DFT results

[hybrid DFT (HSE06)] dangling bond on a Ge atom bound to three Si atoms in the vicinity of the unstrained Si0.75Ge0.25(001)–SiO2 interface, Si0.75Ge0.25 side of interface 2, d = 0.6 Å (remark: one site in one model; this method failed its lab check on Si and SiC): vertical level above valence band of Si0.75Ge0.25 (charge 0 to -1) = 0.84 eV, relaxation energy after the vertical transition (charge 0 to -1) = 0.52 eV, mass-weighted displacement ΔQ between the charge states (0/-1) = 4.3 amu^½ Å